DFT results

[DFT (r2SCAN)] interstitial C near the interface of SiO2 with the ±c faces of 4H-SiC, 4.5 Å into the amorphous SiO2 from interface 2, the C face, (000-1), of 4H-SiC against SiO2, bonded to 1 O + 1 Si at charge +2, bonded to 1 O + 2 Si at charge -2, Fermi level at the VBM of 4H-SiC, against graphite (remark: one site in one model; includes a wider rearrangement of the stack; probably a metastable form; not converged with the cell's size; not checked against measurements): E_form(q = +2) = 4.69 eV
[HISS] interstitial O2 in a-Ga2O3, at a site beside a void where it rests at charge 0 as a triplet O2 molecule, with O bonded to no metal, and O bonded to no metal, Fermi level at the conduction band minimum, against O2 gas (remark: a learned potential made the glass; not checked against measurements, and a related check on crystals missed; without dispersion; one site in one model): E_form, charge state 0 = 0.10 eV, E_form, charge state -1 = -0.56 eV, E_form, charge state -2 = -1.78 eV
[rev-vdW-DF2] SiH2Cl adsorbed on Si-terminated Mo5Si3(110) (remark: this method missed its lab check; some starts fell apart, so it may be short-lived): reaction energy to form it from the gases SiH4, HCl and H2 = -2.26 eV
[HSE06 (relaxed in HSE06)] fluorine substituting for oxygen in amorphous InGaZnO4 generated with a cooling rate of 270 K/ps, at an O site originally bonded to Zn at 1.93 Å, In at 2.06 Å, In at 2.13 Å, Fermi level at the conduction band minimum, against ½F2 and ½O2 (remark: a learned potential made the glass; not checked against measurements; one site in one model): E_form, charge state +1 = -1.49 eV, E_form, charge state -1 = 0.59 eV
[r2SCAN+rVV10//rev-vdW-DF2] Ta(CH3)2(NH2)Cl2 adsorbed on the nitrogen-terminated (10-11) face of epsilon-phase TaN (remark: the same calculation in rev-vdW-DF2 missed its lab check; some starts fell apart, so it may be short-lived): formation energy relative to Ta(s), CH4(g), HCl(g), NH3(g) and H2(g) = -4.92 eV
[DFT (r2SCAN)] self-trapped holes (a peroxide at charge +2) in amorphous In-Ga-Zn oxide (In:Ga:Zn = 2:1:3), on atoms within a few Å of an O site at the top of the valence band, originally bonded to Zn at 1.88 Å, Zn at 1.91 Å, Zn at 1.93 Å, Zn at 1.99 Å, Fermi level at the conduction band minimum, against the perfect film (remark: a learned potential made the glass; not checked against measurements, and a related check on crystals missed; one site in one model; the holes would rather be in the valence band): E_form, charge state +2 = 2.29 eV
[rev-vdW-DF2] cyclo[C(CH2CH3)CH2CH2CH2CH2] adsorbed on Mo(110) (remark: this method missed its lab check): formation energy relative to CH4(g) and H2(g) = 4.30 eV
[RPBE//rev-vdW-DF2] C2H5 adsorbed on Si-terminated ZrSi2(021) (axes c < a < b) (remark: the same calculation in rev-vdW-DF2 missed its lab check): formation energy relative to CH4(g) and H2(g) = 1.00 eV
[HISS] F_i in a-In-Zn-O (In:Zn = 1:2), mean over sites, Fermi level at the conduction band minimum, against ½F2 (remark: a learned potential made the glass; not checked against measurements): E_form, charge state -1 = -3.57 eV
[rev-vdW-DF2] BOC(CH3)(CHC(CH3)(O)) adsorbed on Rh(111) (remark: this method missed its lab check): formation energy referenced to gas-phase BH3, H2O, CH4 and H2 = 1.81 eV
[HISS] Cl interstitial in amorphous In-Ga-Zn-O (In:Ga:Zn = 5:1:3), at a site where it rests at charge -1 as a chloride ion, with Cl bonded to In at 2.71 Å, In at 2.76 Å, In at 2.85 Å, Fermi level at the conduction band minimum, against ½Cl2 (remark: a learned potential made the glass; not checked against measurements; one site in one model): E_form, charge state -1 = -1.79 eV
[r2SCAN+rVV10//rev-vdW-DF2] CH3CH on Mo/N-terminated β-Mo2N(001) (remark: the same calculation in rev-vdW-DF2 missed its lab check): formation energy relative to CH4(g) and H2(g) = 1.20 eV